First-principles data

compound	symmetry	system	method	result
W<sub>2</sub>N	R-3m, No. 166	under 8 GPa pressure	PBEsol+SOC	density of states within about 0.2 eV of the Fermi level 0.534 states/eV per atom; mean Fermi velocity 4.004 10⁵ m/s
Ni<sub>2</sub>AuAg	Fm-3m, No. 225	-	r2SCAN+SOC	density of states within about 0.2 eV of the Fermi level 1.045 states/eV per atom; largest spin moment on one atom 0.378 μB; largest orbital moment on one atom, in size 0.050 μB
WPdNi<sub>4</sub>	F-43m, No. 216	-	r²SCAN	density of states within about 0.2 eV of the Fermi level 0.783 states/eV per atom
YCo<sub>2</sub>Sn	I4/mmm, No. 139	fixed YRh<sub>2</sub>Sn cell	HSE06	density of states within about 0.2 eV of the Fermi level 0.373 states/eV per atom; spin polarisation near the Fermi level -55.01 %; largest spin moment on one atom 1.842 μB